Computed values

1. hydroxylated m-HfO₂(001) at a bridging OH coverage of 7.6 nm⁻², Hf atom (in C4H13HfN2O; bonded to 2 N and O, and to 3 O of the surface) of the adsorbed product of the step O-Hf(NMe2)3* + H2O → O-Hf(NMe2)2(OH)* + HNMe2 (earlier: Hf(NMe2)4 binds at O-H and loses NMe2 as HNMe2), coverage 0.95 per nm²: r2SCAN on r2SCAN+rVV10 geometries (remark: the product may have lower forms) ground-state partial charge on Hf from Bader analysis 2.55 e, Hf Bader charge (core-hole state, incl. hole charge) 2.61 e, increase in the adsorbate's Bader electron population with the core hole (an overestimate of the charge transfer) 0.31